DFT results

Q: What does AM05 give for ordered CsPbI1.5ClBr0.5 [#38]?
A: The formation energy is -1.3 eV atom⁻¹.

Q: What does AM05 give for ordered CsLiSe0.5Te0.5 [#99]?
A: The theoretical lowest direct bandgap is 2.414 eV.